Computed values

We ran r2SCAN+rVV10 on In₅GaBi₂ (space group Pbam) and found that its quadrupole coupling size (Bi) is 138 MHz and its highest NQR line (Bi) is 22.4 MHz.